{"formula": "α-Al2O3", "sg": "No. 167", "case": "C_Al–Va_O, charge 0, spin 1/2, about C1 symmetry, nucleus: Al with 6 O at 1.82 to 2.01 Å, 2.9 Å from the atom with the most spin", "xc": "DD-PBE0 on HSE06 geometries", "remark": "this charge is never the stable one; the isotropic part lacks core polarization", "a_iso(²⁷Al) [MHz]": 14.4, "²⁷Al anisotropic hyperfine constant b (A∥ = a + 2b) [MHz]": 1.62}
{"formula": "2H-AlN", "case": "N_i center, charge +1, spin 1, about Cs symmetry, nucleus: Al with 4 N at 1.84 to 1.89 Å, 1.89 Å from the atom with the most spin, mean of 2 alike", "xc": "DD-PBE0 on HSE06 geometries", "remark": "the isotropic part lacks core polarization", "a_iso(²⁷Al) [MHz]": 21.8, "²⁷Al anisotropic hyperfine constant b (A∥ = a + 2b) [MHz]": 4.45}